Calculated properties

## InGaZnO4 (P2/m), Rh on Ga's site, Ga and Zn ordered in rows, charge +2, atom: Zn with 5 O at 1.95 to 2.27 Å, 3.4 Å from the defect
PBEsol ΔSCF on r2SCAN geometries results
remark: such values missed their lab check, which had only other elements; less sure, as charge may have moved towards the hole
Zn 2p BE shift vs. pristine crystal: 0.82 eV